Ba3P4O13 (P1) was studied in DFT-r2SCAN, where its heat of formation equals -2.89 eV per atom.
LaYPtCu (Amm2) was studied in DFT-r2SCAN, where its average QTAIM atomic volume of La equals 23.2 Å^3, its average QTAIM atomic volume of Y equals 17.0 Å^3, its average QTAIM atomic volume of Pt equals 30.8 Å^3 and its average QTAIM atomic volume of Cu equals 23.0 Å^3.
Within DFT-r2SCAN, iridium (P4₂/mnm) is found to have a dNN(Ir–Ir) of 2.65 Å.
CeMn4S8 (R-3m) was studied in DFT-r2SCAN, where its heat of formation equals -1.11 eV per atom.
RuRh₂Pt₂ (Immm) was studied in DFT-r2SCAN (remark: metallic, and in good metals electrons carry most of the heat), where its ratio of bulk modulus to shear modulus equals 2.03, its vl equals 5.43 km s⁻¹, its transverse acoustic velocity equals 2.96 km s⁻¹, its average sound velocity equals 3.30 km s⁻¹, its Debye temperature (ΘD) equals 405 K and its amorphous limit of the lattice thermal conductivity equals 1.1 W m⁻¹ K⁻¹.
Within r2SCAN+rVV10, Ba₅GaI₅ (C2/m) is found to have a worst-axis ρ0λ of 351 ×10⁻¹⁶ Ω m².
TaTe₃ (P2₁/m) was studied in r2SCAN+rVV10, where its PDOS(EF) of tantalum 5d orbitals per eV per atom of Ta equals 0.45, its PDOS(EF) of tellurium 5s orbitals per eV per atom of Te equals 0.010 and its PDOS(EF) of tellurium 5p orbitals per eV per atom of Te equals 0.18.
Ca₂MgPd₃Sb₄ (P-4m2) was studied in DFT-r2SCAN, where its imaginary part of the interband dielectric function at 3 eV equals 11 and its imaginary part of the interband dielectric function at 5 eV equals 7.5.
Within DFT-r2SCAN, FeNi₂Ir (P4/mmm) is found to have a magnetization M of 1.33 μB per atom.
NaBi2Cl7 (P-1) was studied in DFT-HSE06, where its computed electronic band gap equals 4.28 eV.
Within DFT-r2SCAN, MgPd2 (C2/m) is found to have a G of 41.9 GPa, a Young's modulus of elasticity of 113 GPa, a transverse contraction ratio of 0.35, a density ρ of 8.54 g/cc, a K of 128 GPa and a universal elastic anisotropy index of 3.5.
BaAgAl₂ (R-3m) was studied in DFT-r2SCAN, where its imaginary part of the interband dielectric function at 3 eV equals 10 and its imaginary part of the interband dielectric function at 5 eV equals 4.8.
La₃Ga₂Si (Pnma) was studied in DFT-r2SCAN, where its magnetization equals 0.076 T and its spin polarization at the Fermi level equals 18 %.
Within r2SCAN+rVV10, CsLiUP₂S₈ (R-3c) is found to have an average QTAIM atomic volume of Cs of 41.8 Å^3, an average QTAIM atomic volume of Li of 4.0 Å^3, an average QTAIM atomic volume of U of 19.2 Å^3, an average QTAIM atomic volume of P of 9.7 Å^3 and an average QTAIM atomic volume of S of 29.9 Å^3.
Within r2SCAN+U+rVV10, Tl₂AgVBr₆ (P-1) is found to have a splitting between the top valence band and the next same-spin band of 0.00 eV.
Sr₄CaYCu₄Ga₂O₁₄ (C2) was studied in DFT-r2SCAN, where its PDOS(EF) of strontium 4d orbitals per eV per atom of Sr equals 0.004, its PDOS(EF) of calcium 3d orbitals per eV per atom of Ca equals 0.005, its PDOS(EF) of yttrium 4d orbitals per eV per atom of Y equals 0.007, its PDOS(EF) of copper 3d orbitals per eV per atom of Cu equals 0.34, its PDOS(EF) of gallium 4s orbitals per eV per atom of Ga equals 0.001 and its PDOS(EF) of gallium 4p orbitals per eV per atom of Ga equals 0.002.
LuAcS₃ (Cmcm) was studied in DFT-r2SCAN, where its r²SCAN bandgap excluding SOC equals 1.27 eV.
La₄SiAs₂ (I-42d) was studied in r2SCAN+rVV10, where its real relative permittivity (n² − k²) at 633 nm equals 2.5 and its imaginary dielectric function ε2(633 nm) equals 8.3.
Mn₂NiPtN (P4/mmm) was studied in DFT-r2SCAN, where its main component Vzz of the EFG tensor at Mn equals -6.13 ×10²¹ V/m², its Mn quadrupolar asymmetry parameter ηQ equals 0.02, its size of the Mn NMR quadrupolar coupling CQ equals 48.9 MHz, its highest ν_NQR(Mn) equals 14.7 MHz, its main component Vzz of the EFG tensor at Ni equals 1.87 ×10²¹ V/m² and its Ni quadrupolar asymmetry parameter ηQ equals 0.00.
Within r2SCAN+rVV10, Sb₂TeSe₂ (R3m) is found to have an incompressibility of 34 GPa.
LiMnSc₄S₈ (Cm) was studied in DFT-r2SCAN, where its electron band mass equals 1.30 m0.
La₂MgBi₅ (Cmmm) was studied in r2SCAN+rVV10, where its V/N equals 30.1 Å^3/atom.
Sc₆PtAs₂Se₃ (C2/m) was studied in DFT-r2SCAN, where its main component Vzz of the EFG tensor at As equals -0.50 ×10²¹ V/m², its As quadrupolar asymmetry parameter ηQ equals 0.03, its size of the As NMR quadrupolar coupling CQ equals 3.78 MHz and its highest ν_NQR(As) equals 1.89 MHz.
Within DFT-r2SCAN, Ti₂Pt₃Cu₄ (C2/m) is found to have a mean interband ε″ (800–2500 nm) of 27.